DFT results

RPBE predicts that In3GaBi4 (100) (P-43m, cubic) has a surface formation energy of 0.17 J m⁻².
DFT (r2SCAN) predicts that the (011) surface of BaLaAlO4 (P212121) has a surface formation energy of 1.06 J m⁻².
DFT (r2SCAN) gives ZnGa2GeN4 (103) (I-42m, tetragonal) a surface formation energy of 2.39 J m⁻².
DFT (r2SCAN) predicts that the (212) surface of NbZnAl2 (P4/mmm) has a surface formation energy of 1.60 J m⁻².
r2SCAN+rVV10 gives rhombohedral KNbO3 (12-32) (R3m, rhombohedral) a surface formation energy of 1.19 J m⁻².
r2SCAN+rVV10 gives GdIn17Ga18As36 (100) (P-4m2, tetragonal) a surface formation energy of 0.73 J m⁻².
DFT (r2SCAN) predicts that LaIr2InN (110) (Cmcm, orthorhombic) has a surface formation energy of 1.24 J m⁻².
r2SCAN+U predicts that the (100) surface of Lu3Fe5O12 (Ia-3d) (remark: may be polar) has a surface formation energy of 1.76 J m⁻².
DFT (r2SCAN) gives Na2ZnSnO4 (110) (Pc, monoclinic) (remark: may be polar) a surface formation energy of 0.74 J m⁻².
DFT (r2SCAN) predicts that the (01-13) surface of CoHfN2 (P3m1) has a surface formation energy of 1.62 J m⁻².
DFT (r2SCAN) gives CaCuSF (103) (P4/nmm, tetragonal) a surface formation energy of 0.76 J m⁻².
DFT (r2SCAN) gives YbGeF6 (10-11) (R-3, rhombohedral) (remark: perhaps lowered by a distortion) a surface formation energy of 0.50 J m⁻².
r2SCAN+rVV10 gives TlDyTe2 (0001) (R-3m, rhombohedral) a surface formation energy of 0.32 J m⁻².
DFT (r2SCAN) gives GdRu2Si (131) (Cmcm, orthorhombic) a surface formation energy of 1.87 J m⁻².
DFT (r2SCAN) predicts that Li3La(CN2)3 (01-12) (R3c, rhombohedral) (remark: perhaps lowered by a distortion) has a surface formation energy of 0.46 J m⁻².
r2SCAN+rVV10 predicts that K2BaSiTe4 (101) (I-42m, tetragonal) has a surface formation energy of 0.42 J m⁻².